Calculated properties

Crystal & Symmetry & Theory & Electronic DOS in a window of about ±0.2 eV centered on the Fermi energy [states/eV per atom] \\
\hline
Cd5S2SeTe2 & I4mm & LAK & 0.134 \\